DFT results

| formula | symmetry | case | method | result |
|---|---|---|---|---|
| trigonal FIrS | P3m1, #156 | at p = 2 GPa | optPBE-vdW | mean atomic volume 15.5 Å³/atom |
| orthorhombic intermetallic CrNi5 | Cmmm, #65 | - | PBEsol+SOC | DOS near E_F (about ±0.2 eV) 1.589 states/eV per atom; largest local magnetic moment (spin contribution) 1.644 μB; largest absolute orbital contribution to an atom's magnetic moment 0.015 μB |